Computed values

Ag3InGa2Se6 (I-4, No. 82); DFT (r2SCAN); density ρ: 5.62 g/cm^3; signed distance to the hull of all other phases (positive above): 1 meV/atom; cohesive energy of the solid: 3.19 eV per atom
Y5Pt2 (C2/c, No. 15); DFT (r2SCAN); density ρ: 7.25 g/cm^3; signed distance to the hull of all other phases (positive above): 3 meV/atom; cohesive energy of the solid: 5.42 eV per atom; DOS at EF: 1.08 per eV per atom
LaNi4Si (Cmmm, No. 65); DFT (r2SCAN); density ρ: 7.87 g/cm^3; signed distance to the hull of all other phases (positive above): -15 meV/atom; cohesive energy of the solid: 5.04 eV per atom; DOS at EF: 0.64 per eV per atom
K2PbO2 (P-1); DFT (r2SCAN); density ρ: 4.68 g/cm^3; signed distance to the hull of all other phases (positive above): -9 meV/atom; cohesive energy of the solid: 3.44 eV per atom
TaFeSi (Pnma, No. 62); DFT (r2SCAN); density ρ: 10.77 g/cm^3; signed distance to the hull of all other phases (positive above): -64 meV/atom; cohesive energy of the solid: 6.27 eV per atom; DOS at EF: 0.57 per eV per atom
zinc pyrovanadate (P-1, No. 2), no spin; DFT (r2SCAN); density ρ: 4.06 g/cm^3; cohesive energy of the solid: 5.16 eV per atom
CsBiTe2 (R-3m, No. 166); DFT (r2SCAN); density ρ: 5.98 g/cm^3; signed distance to the hull of all other phases (positive above): -13 meV/atom; cohesive energy of the solid: 2.61 eV per atom
titanium diphosphide (Pnma, No. 62); DFT (r2SCAN); density ρ: 4.28 g/cm^3; cohesive energy of the solid: 4.70 eV per atom; DOS at EF: 0.20 per eV per atom [observed: TiP2 (phase not stated): density = 4.272 g/cm³ (X-ray)]
Pd3PtS4 (P4_2/m, No. 84); DFT (r2SCAN); density ρ: 7.71 g/cm^3; signed distance to the hull of all other phases (positive above): 4 meV/atom; cohesive energy of the solid: 4.21 eV per atom
AgZn2Al (Pmm2, No. 25); DFT (r2SCAN); density ρ: 7.19 g/cm^3; signed distance to the hull of all other phases (positive above): 49 meV/atom; cohesive energy of the solid: 2.33 eV per atom; DOS at EF: 0.23 per eV per atom
HfAl2Ge (I4/mmm, No. 139); r2SCAN+rVV10; density ρ: 7.55 g/cm^3; signed distance to the hull of all other phases (positive above): 27 meV/atom; cohesive energy of the solid: 4.96 eV per atom; DOS at EF: 0.35 per eV per atom
CaAl2As2 (R-3m, No. 166); DFT (r2SCAN); density ρ: 3.48 g/cm^3; signed distance to the hull of all other phases (positive above): 34 meV/atom; cohesive energy of the solid: 3.83 eV per atom